Simulation summary

According to LAK on r²SCAN geometries, an In atom (with a share of the trapped electrons; neighbours O at 2.12, 2.14, 2.15 and 2.21 Å; nearest metal In at 2.90 Å; 1.83 Å from the defect) at an O vacancy (charge 0; the missing O was bonded to 2 In and 1 Ga; nearest metals In at 1.7 Å, In at 1.8 Å, Ga at 2.2 Å, In at 3.6 Å and Zn at 3.8 Å) in a-InGaZnO (In:Ga:Zn = 10:1:1) (remark: such values missed their lab check, which had only other elements; a learned potential made the glass; it may ionize in a larger cell) has a ¹¹⁵In NMR quadrupolar coupling parameter C_Q of 166 MHz and a η (EFG) of 0.49. According to r2SCAN, a Zn atom (bonded to 5 O; 2.73 Å from the defect) at interstitial H (charge -1; as H on metal; nearest metals Ga at 1.5 Å, Zn at 2.7 Å, Ga at 2.8 Å, Ga at 3.0 Å and In at 3.0 Å) in reduced-density amorphous InGaZnO<sub>4</sub> (ρ = 5.24 g cm⁻³) (remark: not checked against measurements; a learned potential made the glass; usually not the lowest form at this charge; without the cell's charged background, about 0.2 eV higher per unit of positive charge; with the core hole its sign may differ) has an initial-state Zn 1s core-level binding energy shift relative to the Zn average in the defect-free film of -0.57 eV and a Zn 1s BE shift (initial state only, same atom, defective minus pristine) of -0.12 eV.